DFT results

formula & symmetry & case & theory & result \\
\hline
hafnium phosphide & Fm-3m & (001) facet, 15.7 Å thin film & GGA-PBE & vacuum work function 3.72 eV \\
TiRuO4 & Cmmm & (010) facet, 10.0 Å thin film & GGA-PBE & net magnetization 0.25 μ_B/atom \\
1T-hafnium disulphide & - & sheet, 3 ML & PBE+D3(BJ) & conduction-band effective mass 0.44 m_0 \\
KBe2BO3F2 & R32 & neutral Be vacancy, 36-atom cell, from the pure elements & GGA-PBEsol & E_f 9.27 eV \\
ScTiC2 & R-3m & point defect Hf_Sc, with 25% hafnium & GGA-PBEsol & a-axis lattice constant 3.141 Å; lattice parameter c 15.51 Å; average distance from the dopant site to its 6 nearest neighbors 2.270 Å; ΔV/V (per-atom volumes) -0.096 % \\
InGaBAs3 & P3m1 & (11-20) surface, 5.9 Å film & GGA-PBE & CBM depth below vacuum 4.60 eV \\
HfSn2S4Se2 & Cm & sheet, 1L & PBE+D3(BJ) & nearest-neighbor distance averaged over all atoms 2.591 Å; thickness between the outermost atoms 3.210 Å; a-axis lattice constant 3.694 Å; b lattice parameter 19.32 Å \\
PbSnSe2 & R-3m & (11-20) facet, 17.3 Å thin film & GGA-PBE & ionization potential (IP) 4.50 eV \\
D022 VPd3 & - & (100) facet, 5.7 Å thin film & PBE+rVV10L & net magnetization 0.40 μ_B/atom \\
alpha-CdSO4 & Pmn21 & (100) surface, 9.9 Å film & PBE+D3 & CBM depth below vacuum 4.82 eV \\
La5LuO9 & Cm & - & GGA-PBEsol & a-axis lattice constant 13.72 Å; b lattice parameter 3.866 Å; lattice parameter c 8.934 Å; β angle of the conventional unit cell 102.6 degrees \\
MoGeSi & I4mm & (110) facet, 6.9 Å thin film & optB88-vdW & density of states N(E) averaged over approximately EF ± 0.2 eV 0.686 states/eV per atom \\